Calculated properties

- HfZrNi2GaSb (Fdd2): SevenNet-l3i5 (machine-learned potential) volume 19 Å³/atom
- CrAlF6 (R-3), (11-20) surface, 9.9 Å film: LDA ionization energy 7.8 eV
- pyrite platinum dinitride, manganese substitutional on platinum (Mn_Pt), with 6.25% manganese: HSE06 calculated widest gap near the Fermi level 1.411 eV, calculated gap between filled and empty levels 1.411 eV, net spin moment of the cell 3 μB, largest spin moment on one atom 3.237 μB
- Cu5Al2 (0001) surface (#166), 14.3-Å-thick slab: EAM (force field) surface energy 1.4 J/m2
- AgCu3Al6 (#156), lead substitutional on aluminum (Pb_Al) (site 2 of 6), on 1 of 18 sublattice sites: r2SCAN lattice constant a 4.179 Å, lattice constant c 10.47 Å, mean distance from the doped site to its 8 nearest neighbours 2.917 Å, change in volume per atom 3.458 %
- YZrGe (P4/nmm): HSE06 calculated band gap 0.0 eV
- AuCu3-type YPd3 (111) surface, 11.7-Å-thick slab: r2SCAN+SOC density of states within about 0.2 eV of the Fermi level 0.392 states/eV per atom
- zinc blende indium monoarsenide (#216), hafnium substitutional on indium (Hf_In), on 1 of 27 sublattice sites: r2SCAN+D3(BJ)-ATM (remark: doubtful) substitution energy 0.2 eV
- Cd4ZnS4Se (R3m): OFR2 calculated smallest direct gap 1.144 eV
- TiSi3C4 (010) surface (#8), 7.8-Å-thick slab: r2SCAN+D3(BJ)-ATM electron affinity 3.7 eV
- CaLaAuZn (#216), copper substitutional on gold (Cu_Au), on 1 of 8 sublattice sites: HSE06 substitution energy 1.4 eV
- Co3Cu2Al8 (110) surface (#65), 13.1-Å-thick slab: r2SCAN surface energy 1.5 J/m2
- FeSeO4 (ferrous selenate) (#31): r2SCAN (remark: not the ground state) mean electron mass 0.42 m_e
- BaPd2Al (#166), neutral palladium vacancy defect (Vac_Pd), supercell of 52 atoms: r2SCAN mean outward shift of the defect site's first shell of neighbours -0.040 Å, largest shift of a host atom 0.172 Å
- Pd8AgZn2 (010) surface (#71), 10.3-Å-thick slab: r2SCAN mean distance to the nearest neighbour 2.597 Å, distance between the film's outermost nuclei 9.474 Å, shortest distance between two atoms 2.532 Å
- zinc blende beryllium selenide, rhodium substitutional on beryllium (Rh_Be), on 1 of 27 sublattice sites: PBEsol net spin moment of the cell 3 μB, largest spin moment on one atom 1.393 μB
- Sn2Sb2Te5 (#164), neutral hydrogen in an interstitial position (H_i), supercell of 36 atoms: r2SCAN calculated gap between filled and empty levels 0.000 eV
- TaTiCoRu5 (#6): SevenNet-0 (machine-learned potential) volume 14 Å³/atom
- AcScO3 (#74): HISS calculated widest gap near the Fermi level 6.487 eV, calculated gap between filled and empty levels 6.487 eV
- Ru4Al3B2 (#123), neutral aluminum vacancy defect (Vac_Al) (next to 2 Al, 4 B and 8 Ru), 36-atom supercell, elemental reference states: BEEF-vdW (remark: doubtful: it includes the strain energy of another functional's geometry) defect formation energy 2.2 eV
- Ti2NbCo (110) surface (#123), 8.5-Å-thick slab: LDA density of states within about 0.2 eV of the Fermi level 1.048 states/eV per atom
- K3TiTa2O9 (#164), neutral titanium-on-tantalum antisite (Ti_Ta), 30-atom supercell, elemental reference states: PBEsol defect formation energy 2.1 eV
- HfNi2B2 (100) surface (#139), 5.1-Å-thick slab: HSE06 density of states within about 0.2 eV of the Fermi level 0.545 states/eV per atom
- TiTaIr2 (110) surface (#123), 10.2-Å-thick slab: PBEsol surface energy 2.8 J/m2
- VMoNi12InGa (#107): r2SCAN energy of formation -0.2 eV/atom
- Co2CuAl2 (#166), gallium substitutional on cobalt (Ga_Co), on 1 of 14 sublattice sites: SOGGA density of states within about 0.4 eV of the Fermi level 0.960 states/eV per atom, spin polarisation near the Fermi level -46.02 %, largest spin moment on one atom 1.217 μB
- VOF3 (vanadium trifluoride oxide) (#36), sheet, 2 ML: HSE06+D3 electron affinity 6.0 eV
- MnPtCu2 (I4/mmm): r2SCAN+rVV10 density of states within about 0.4 eV of the Fermi level 0.341 states/eV per atom, spin polarisation near the Fermi level -14.60 %, largest spin moment on one atom 4.044 μB
- CsHg2TlTe3Se (#1): PBEsol mean electron mass 0.33 m_e
- TiS3 (titanium trisulphide) (#11), chromium substitutional on titanium (Cr_Ti), on 1 of 8 sublattice sites: rVV10 net spin moment of the cell 2 μB, largest spin moment on one atom 2.043 μB
- RuPt5Pd4 (P4/mmm), (110) surface, 5.8 Å film: HSE12s calculated band gap 0.0 eV
- NbO2I, Br substituting for I in a sheet, 25% Br: HSE06 height between the outermost atoms 7.338 Å, mean distance from the doped site to its 3 nearest neighbours 2.767 Å, change in area per atom -0.856 %